When zinc germanium nitride (P6_3/mmc, no. 194) is calculated with PET-OMat-S (machine-learned potential), the ΔEf is 0.6 eV/atom.

When Sr4Pd4Sb3As (Imm2) is calculated with optB88-vdW, the ΔEf is -0.9 eV/atom.

When ordered InP0.5Sb0.5 (I-42d, no. 122) is calculated with PBEsol, the ΔEf is -0.1 eV/atom.

We ran r2SCAN on CaC4Se4 (I4_1/amd, no. 141) and found that its ΔEf is 0.1 eV/atom.

We ran r2SCAN on MgHgSnPbP4 (I-4) and found that its ΔEf is -0.1 eV/atom.

When Sn5SiN8 (Pm) is calculated with PET-MAD-S 1.6 (machine-learned potential), the ΔEf is 0.0 eV/atom.

When Zr2SnS3Se3 (P3m1, no. 156) is calculated with MACE-MPA-0+D3(BJ) (machine-learned potential), the ΔEf is -1.2 eV/atom.

We ran PBEsol on lanthanum monoxide (Fddd, no. 70) and found that its ΔEf is -2.8 eV/atom.

We ran r2SCAN+rVV10 on the lithium bismuth sulfide LiBiS (P2_1/m, no. 11) and found that its ΔEf is -0.8 eV/atom.

We ran HSE06 on Nb3Se (Pm-3n) and found that its ΔEf is -0.3 eV/atom.

We ran r2SCAN on MoCu4Al3 intermetallic (P4/mmm, no. 123) and found that its ΔEf is -0.1 eV/atom.

We ran PBEsol on BaRh3Ga2 (P6/mmm) and found that its ΔEf is -0.6 eV/atom.

When Hf2SSeTe2 (Imm2) is calculated with PBEsol, the ΔEf is -0.9 eV/atom.

We ran r2SCAN on Ga4CdAs4Se (R3m, no. 160) and found that its ΔEf is -0.5 eV/atom.

When HfTiNbAu intermetallic (P4mm, no. 99) is calculated with RPA@r2SCAN, the ΔEf is -0.2 eV/atom.

We ran rev-vdW-DF2 on Sn5C3 (R3m) (remark: doubtful: it includes the strain energy of another functional's geometry) and found that its ΔEf is 0.6 eV/atom.